Calculated properties

| Compound | Space group | Case | Functional | Remark | Result | lab value |
|---|---|---|---|---|---|---|
| Rb2TaNbO6 | Pm | - | BLYP | - | hole mass (harmonic mean over directions) 1.661 m_e | - |
| MnGe3SSe3 | R3m | - | GGA-PBEsol | doubtful: the gap is so narrow that the bands may be inverted | hole mass (harmonic mean over directions) 0.060 m_e | - |
| Zr₃GeO₈ | Cmmm | - | GGA-PBE | - | hole mass (harmonic mean over directions) 2.032 m_e | - |
| HfSnO4 | P21212 | - | GGA-PBE | doubtful | hole mass (harmonic mean over directions) 2.496 m_e | - |
| HfSiO₄ | Ima2 | -0.5% [100] uniaxial strain | GGA-PBE | doubtful | hole mass (harmonic mean over directions) 2.132 m_e | - |
| InAlSb2 | P-4m2 | -1% biaxial strain in the (110) plane | GGA-PBEsol | - | hole mass (harmonic mean over directions) 0.084 m_e; energy relative to the unstrained cell 1.410 meV/atom; mean in-plane stress, positive in tension -0.706 GPa | - |
| Ca2BiNbO6 | I4/m | on the lattice of Sr2BiNbO6 | TPSS | - | hole mass (harmonic mean over directions) 0.476 m_e | - |
| KAgH₂O₂ | Pm | - | GGA-PBEsol | doubtful | hole mass (harmonic mean over directions) 2.733 m_e | - |
| In3Ga4AlAs8 | Pm | on the lattice of In3Ga4AlP8 | GGA-PBE | - | hole mass (harmonic mean over directions) 0.106 m_e | - |
| Ta2O5 | Cmmm | - | r²SCAN | - | hole mass (harmonic mean over directions) 2.129 m_e | - |
| LuGa₂AlO₆ | R3 | - | r²SCAN | - | hole mass (harmonic mean over directions) 2.643 m_e | - |
| Sn₂TiGeS₄Se₄ | C2 | - | GGA-PBEsol | - | hole mass (harmonic mean over directions) 0.667 m_e | - |
| SnGe₂SiO₈ | C2/m | +1% (001) biaxial strain, out-of-plane dimension fixed | r²SCAN | - | hole mass (harmonic mean over directions) 1.414 m_e; energy relative to the unstrained cell 3.192 meV/atom; mean in-plane stress, positive in tension 5.945 GPa | - |
| Cs5RbBr6 | P2/m | on the lattice of Cs5RbI6 | WC | doubtful | hole mass (harmonic mean over directions) 1.562 m_e | - |
| Sn₂Ge₂SSe₃ | Pm | -1.5% biaxial strain parallel to (001) | rVV10 | - | hole mass (harmonic mean over directions) 0.543 m_e; energy relative to the unstrained cell 3.081 meV/atom; mean in-plane stress, positive in tension -1.297 GPa | - |
| Ga₃AlN₄ | Cm | +1% biaxial strain parallel to (100) | DFT-LDA | - | hole mass (harmonic mean over directions) 0.500 m_e; energy relative to the unstrained cell 3.050 meV/atom; mean in-plane stress, positive in tension 4.363 GPa | - |
| BaSrTi₂O₆ | I4mm | [001], [100] shear strain component = +3% | mBJ | doubtful | hole mass (harmonic mean over directions) 1.502 m_e | - |
| WMoO₆ | P4mm | - | r²SCAN | doubtful | hole mass (harmonic mean over directions) 1.639 m_e | - |
| ScGe₂SbTe₅ | P3m1 | - | vdW-DF-cx | - | hole mass (harmonic mean over directions) 0.095 m_e | - |
| LaYSc₂O₆ | Cm | +2% (001) biaxial strain, out-of-plane dimension fixed | DFT-LDA | doubtful | hole mass (harmonic mean over directions) 2.946 m_e | - |
| SiO₂ | P6₂22 | +1% biaxial strain parallel to (0001) | GGA-PBEsol | doubtful | hole mass (harmonic mean over directions) 2.442 m_e | - |
| GeSi₅ | Imm2 | - | GGA-PBE | - | hole mass (harmonic mean over directions) 0.201 m_e | - |
| Ge3Si3N8 | R3 | +4.5% shear strain between [0001] and [11-20] | AM05 | doubtful | hole mass (harmonic mean over directions) 1.221 m_e | - |
| 8H-ZnS | P6₃mc | -0.5% biaxial strain parallel to (10-10) | DFT-LDA | - | hole mass (harmonic mean over directions) 0.366 m_e | unstrained ZnS (phase not stated): hole mass 0.58 m_e |
| Ba₂SrTi₃O₉ | Cmmm | +2% biaxial strain parallel to (001) | GGA-PBEsol | doubtful | hole mass (harmonic mean over directions) 1.172 m_e | - |
| AgZn₂InS₄ | I-42m | - | GGA-PBEsol | - | hole mass (harmonic mean over directions) 0.312 m_e | - |
| Sr2BiTaO6 | Pmm2 | at 2 GPa | GGA-PBEsol | doubtful | hole mass (harmonic mean over directions) 1.157 m_e | - |
| RbH₈ScN₄ | P4/n | constrained to the RbH₈AlN₄ lattice | GGA-PBE | - | hole mass (harmonic mean over directions) 3.760 m_e | - |
| InGaCdO₄ | R3m | [1-100], [11-20] shear strain component = +2.25% | GGA-PBE | doubtful | hole mass (harmonic mean over directions) 0.924 m_e | - |
| MgZn₄O₅ | C2/m | +0.75% [001] uniaxial strain | r²SCAN+D4 | doubtful | hole mass (harmonic mean over directions) 0.891 m_e | - |
| NaInO₂ | R-3m | - | GGA-PBEsol | doubtful | hole mass (harmonic mean over directions) 1.447 m_e | - |
| Sn₄SSe₃ | Pm | +2% [001] uniaxial strain | GGA-PBE | doubtful | hole mass (harmonic mean over directions) 0.354 m_e | - |